Simulation summary

- aniline adsorbed on bare tetragonal SrTiO3(001), TiO2-ended, molecularly adsorbed at 0.83 per nm²: rev-vdW-DF2//r²SCAN+rVV10 (remark: the real surface's reconstruction is left out) E_ads (negative for stable adsorption) -1.32 eV
- a-InGaZnO4 model prepared by cooling at 270 K/ps, O atom (bonded to 1 Ga and 3 Zn; 3.22 Å from the defect) at an O vacancy with one H 3.6 Å away (charge -1; as H on metal; the missing O was bonded to 2 In and 1 Ga; the metals nearest to the vacant site are Zn at 1.5 Å, In at 1.9 Å, Zn at 2.1 Å, Zn at 2.6 Å and Ga at 3.0 Å): HSE06 on r²SCAN geometries (remark: such values missed their lab check; a learned potential made the glass; metals trap two of the electrons, and in HSE06 such forms are almost never as stable as charge +1; includes a lasting rearrangement of the glass) nuclear quadrupole coupling constant C_Q of ¹⁷O -2.45 MHz
- amorphous-state ZrF4, reaction Zr* + F* + HI(g) → ZrI* + HF(g) at a top Zr atom (originally bonded to 6 F), surface unit cell of 1.39 nm²: RPBE//r²SCAN+rVV10 (remark: not checked against measurements; one site of one small amorphous model) ΔE of ligand uptake 0.50 eV
- a shorted capacitor of polar (Pca21) Hf0.5Zr0.5O2 (111) between Rh(111) electrodes, 6 cation planes thick, ordered alloy, fcc Rh strained to fit the film, abrupt single-domain model, polarization counted from cubic fluorite, with 1/2 O added for each outermost cation at its top interface, polarized toward the top interface: RPBE on r²SCAN+rVV10 geometries (remark: not checked against measurements) change in electron barrier height at the top interface relative to the stoichiometric interface 0.62 eV
- cubic Ca1 F2 in Fm-3m, No. 225, C at the F position (C_F): DFT-r2SCAN (remark: this charge state isn't settled) d_min(C–Ca), q = -3 2.19 Å, magnitude of the C displacement from its lattice site for defect charge -3 0.00 Å
- bare Si(100), with buckled dimers (p(2×2)), one impact of a neutral 75 eV Ar atom, incident along the normal, aimed at a point 0.1 Å from the middle of the widest gap between the top atoms, on a line that passes 2.00 Å from Si 1.4 Å below the top and 0.10 Å from Si 2.7 Å below the top, slab at 0 K, depths below the host's highest atom, negative above it: r²SCAN molecular dynamics (remark: one trajectory, not a mean) lattice kinetic energy of the slab at time 0.7 fs 0.00 eV, lattice kinetic energy of the slab at time 4.1 fs 0.00 eV, lattice kinetic energy of the slab at time 7.5 fs 0.00 eV, lattice kinetic energy of the slab at time 10.9 fs 0.01 eV, lattice kinetic energy of the slab at time 14.4 fs 0.06 eV, lattice kinetic energy of the slab at time 18 fs 0.61 eV
- amorphous In-Ga oxide (In:Ga = 1:2), In atom (neighbours O at 2.08, 2.10, 2.14, 2.14 and 2.45 Å; nearest metal Ga at 2.99 Å; 2.11 Å from the defect) at an O vacancy (charge +2; the missing O was bonded to 2 In and 1 Ga; nearest metals In at 2.1 Å, Ga at 2.2 Å, In at 2.5 Å, In at 2.9 Å and In at 3.1 Å): LAK ΔSCF on r²SCAN geometries (remark: not checked against measurements; a learned potential made the glass; includes a lasting rearrangement of the glass; without the cell's charged background, about 0.2 eV higher per unit of positive charge) E_B(In 3d) − ⟨E_B(In 3d, defect-free film)⟩ 0.60 eV
- gaseous BMe2(NiPr2), name: (diisopropylamino)dimethylborane: r²SCAN-D4//ωB97X-D3(BJ) (remark: this method's mean absolute error is over its lab check's limit) vertical IP 8.30 eV
- α-quartz SiO2 in P3_221, No. 154, B-Li pair (B_Si–Li_i), charge -1, spin 1/2, about C1 symmetry, nucleus: Li with 3 O at 1.86 to 2.09 Å, 1 B at 2.42 Å and 1 Si at 2.60 Å, part of the defect, 2.6 Å from the atom with the most spin: DFT-HSE06 (remark: this charge is never the stable one) ⁷Li principal hyperfine coupling constant of smallest magnitude 41.1 MHz, intermediate-magnitude principal value of the ⁷Li hyperfine tensor 41.3 MHz, ⁷Li principal hyperfine coupling constant of largest magnitude 53.7 MHz
- one S atom on free-standing graphene with a six-atom hole (one ring) whose 6 rim atoms each carry one H, at the maximum of the minimum-energy path through the sheet: r²SCAN+rVV10 highest harmonic vibrational frequency of the guest (sheet fixed) 393 cm-1, 2nd highest guest harmonic frequency in the rigid-sheet approximation 210 cm-1, 3rd highest harmonic normal-mode frequency of the guest with all host atoms frozen 153 cm-1
- atomic H on the Sc-terminated ScSi(010) surface, axes c < a < b, the most weakly bound atom of an adsorbed layer of 10.3 H atoms/nm² (6 per cell), with the others left on the surface, most stable site: rev-vdW-DF2 maximal host-lattice displacement u_max produced jointly by all H atoms in the cell 0.21 Å, energy cost of the host-lattice distortion caused by all H atoms in the cell together 0.78 eV
- MoC in P-6m2, Bi migration by the vacancy mechanism, on C's site, paired with a vacancy of C: RPBE on r²SCAN geometries (remark: not checked against measurements; activation energies built on it missed their lab check) migration energy in the (001) plane 3.53 eV, upper bound on the migration barrier for three-dimensional diffusion 4.45 eV, highest saddle-point energy for solute jumps, relative to the most stable solute–vacancy pair 3.53 eV
- amorphous oxide of Ga and Zn in the atomic ratio 1:5, Zn atom (bonded to 4 O at 1.87 to 2.07 Å), quenched structure 6, no defects: DFT-r2SCAN (remark: such values missed their lab check; a learned potential made the glass; the sign means little, as η is near 1) ⁶⁷Zn quadrupolar coupling constant C_Q -22.5 MHz, EFG asymmetry parameter η 0.96
- gas-phase ligand exchange Rh(Me-amd)(CO)2 + SiH2Cl2 → RhCl(CO)2 + SiH2ClN(C(CH3)(NCH3))(CH3), Me-amd: N,N'-dimethylacetamidinate: PW6B95-D3(BJ)//ωB97X-D3(BJ) (remark: not checked against measurements; the saddle lies below the separated products; a lower saddle may exist) enthalpic barrier at 298 K from infinitely separated reactants along the singlet reaction path 22.4 kJ mol⁻¹
- cubic Al1 Rh1 in Pm-3m, No. 221, interstitial P atom (P_i), P_P2 = 1 bar, solid solution only, compounds not considered: r²SCAN+rVV10 on rescaled r²SCAN geometries (remark: not checked against measurements; the small cell strains the interstitial, raising its energy) log10 of the phosphorus solubility (atoms per host atom) at 100 °C -70.2, log10 of the phosphorus solubility (atoms per host atom) at 400 °C -40.8, log10 of the phosphorus solubility (atoms per host atom) at 800 °C -27.1
- (001)-(2×1) surface of Ge, clean away from the reaction site, reaction SiH2Cl* → SiHCl* + H* (decomposition of an adsorbed fragment; the group's H moves to a surface Ge atom that is bonded to its site, and its Si atom bonds to a surface Ge atom that is bonded to its site) at neighbouring atoms of two dimers in one row (Ge-SiH2Cl and Ge-Cl), surface cell area 2.56 nm²: r²SCAN+rVV10 (remark: not checked against measurements; a state with two lone dangling bonds may have a lower, spin-polarized form; the reference surface relaxed to a lower form) ΔE_rxn 0.23 eV
- homogeneous gas reaction in which In(C2H5)2F and Zn(C2H5)2 swap ligands to yield In(C2H5)3 and Zn(C2H5)F: ωB97X-D3(BJ) length of the newly formed In–C bond in the first product 2.16 Å, MBO of the newly formed In–C bond in product 1 0.98, Hirshfeld charge of In in the first product 0.57 e, length of the new zinc–fluorine bond in the second reaction product 1.76 Å, Zn-F Mayer BO (bond formed, product 2) 0.79, charge on the zinc centre in the second product by Hirshfeld partitioning 0.56 e
- beta-Ga2O3, Mg-Ga pair (Mg_Ga–Ga_i), charge +1, spin 1/2, on the Ga site with 6 O at a mean 2.00 Å, about C1 symmetry, nucleus: Ga with 4 O at 1.82 to 2.02 Å and 1 Ga at 2.48 Å, part of the defect, 2.48 Å from the atom with the most spin: PBEsol on HSE06 geometries (remark: this charge is never the stable one) nuclear quadrupole coupling constant (NQCC) of gallium-69 -29.3 MHz, Voronoi atomic spin population ρ 0.127 electrons
- sphalerite-type Al0.75Sc0.25N with Zn and Zr occupying 2.08% and 2.08% of the cation sublattice, respectively, cell and ions relaxed to zero stress, single Al34Sc12ZrZnN48 SQS cell: DFT-r2SCAN (remark: not checked against measurements) ΔE relative to wurtzite 105.9 meV per formula unit
- clean Pt(111), ordered monolayer of the phosphonic acid C10H6F17O3P (R-PO(OH)2 → RPO3H* + ½ H2, R = 1H,1H,2H,2H-perfluorodecyl), surface density 2.5 molecules per nm², 1 in each cell: r²SCAN+rVV10 on rev-vdW-DF2 geometries (remark: not checked against measurements) average reaction energy per adsorbate (uncoated surface and gas as reference, negative = favourable) -1.81 eV, φ (uncoated substrate) 5.83 eV
- O vacancy capturing one H in amorphous In-Sc-O (In:Sc = 5:1), Fermi energy set to the CBM, with respect to ½O2 and ½H2: DFT-HSE06 (remark: a learned potential made the glass; not checked against measurements; some of its traps are shallow in r2SCAN, and may ionise in a larger cell; at some sites another trap is over 1 eV lower) standard deviation of the site-dependent formation energy for the charge state q = -1 0.56 eV
- elementary step N2H4* + I* → NH2NH* + HI* on Hf/N-terminated HfN(100): RPBE//rev-vdW-DF2 (remark: freeing the products takes more than this barrier; a lower minimum lies just before the saddle; probably too high; no saddle, and the path may rise further; a reactant or product has no intact minimum) barrier along the proposed path, relative to the separately adsorbed reactants 1.76 eV
- zinc-blende GaP, Rh at the Ga position (Rh_Ga), M_tot = 1 μ_B at q = +1, M_tot = 0 μ_B at q = 0: DD-r²SCAN (remark: the spin is unsure) offset ΔQ of the potential energy curve minima for charge states +1 and 0 4.03 amu^½ Å, maximum ionic displacement between the +1 and 0 charge states 0.21 Å
- a-InGaZnO (In:Ga:Zn = 1:4:1), Ga atom (bonded to 4 O; 3.05 Å from the defect) at an O vacancy (charge +2; the missing O was bonded to 1 In, 1 Ga and 1 Zn; nearest metals Ga at 2.0 Å, Zn at 2.3 Å, In at 2.8 Å, Ga at 3.1 Å and Zn at 3.1 Å): LAK on r²SCAN geometries (remark: such values missed their lab check; a learned potential made the glass; includes a lasting rearrangement of the glass) ⁷¹Ga quadrupole coupling C_Q (eQV_zz/h) 9.1 MHz